Task: estimate the GGA-PBEsol result for chalcopyrite BeSiAs$_2$ (temperature: 300).
Answer: lattice thermal conductivity enhancement on complete isotopic purification at 300 K (PBEsol) 0.8 %